Computed values

## LiZnSiPN4 (I-4, tetragonal)
r2SCAN+rVV10 results
frequency of ¹⁴N's highest NQR line: 1.901 MHz